formula; space group; system; method; result
FeNiLi2; P4mm; -; optPBE-vdW; M_orb for the most magnetic atomic species 0.084 μ_B
CoPt₂Fe; No. 47; -; rVV10; "M_orb for the most magnetic atomic species 0.078 μ_B; VRH Poisson's ratio 0.307; longitudinal acoustic velocity (polycrystalline average) 4.630 km/s; isotropic aggregate VS 2.441 km/s; Debye temperature ΘD from the average sound velocity 336.2 K"
CuNiCo₄; No. 174; -; LDA; "M_orb for the most magnetic atomic species 0.068 μ_B; VRH Poisson's ratio 0.315; longitudinal acoustic velocity (polycrystalline average) 6.360 km/s; isotropic aggregate VS 3.303 km/s; Debye temperature ΘD from the average sound velocity 508.1 K"
LaMnTiGe2; I-4m2; -; LDA; "M_orb for the most magnetic atomic species 0.038 μ_B; VRH Poisson's ratio 0.301; longitudinal acoustic velocity (polycrystalline average) 4.985 km/s; isotropic aggregate VS 2.660 km/s; Debye temperature ΘD from the average sound velocity 337.1 K"
CoPtNi2; P4/mmm; -; GGA-PBEsol; "M_orb for the most magnetic atomic species 0.077 μ_B; VRH Poisson's ratio 0.296; longitudinal acoustic velocity (polycrystalline average) 5.404 km/s; isotropic aggregate VS 2.908 km/s; Debye temperature ΘD from the average sound velocity 425.9 K"
quaternary Heusler CoFeCrGe; No. 216; +1.6% (001) biaxial strain, out-of-plane dimension fixed; GGA-PBEsol; "M_orb for the most magnetic atomic species -0.008 μ_B; E_strain 8.322 meV atom⁻¹; mean biaxial stress (tension positive) 7.311 GPa"
TiCoPtAl; F-43m; -2.4% uniaxial strain along [001]; GGA-PBEsol; "M_orb for the most magnetic atomic species 0.034 μ_B; E_strain 0.902 meV atom⁻¹; uniaxial stress σ (positive in tension) -0.973 GPa"
Al₂MnV; No. 123; under biaxial strain of -3% in the (001) plane; LDA; "M_orb for the most magnetic atomic species 0.030 μ_B; E_strain 9.473 meV atom⁻¹; mean biaxial stress (tension positive) -3.763 GPa"